crystal	space group	case	functional	elastic strain energy [meV per atom]	uniaxial stress (tension positive) [GPa]
ordered In$_{0.625}$Ga$_{0.375}$Se	P3m1, No. 156	+2% strain along [11-20], no Poisson relaxation	r²SCAN+D3(BJ)	2.497	1.486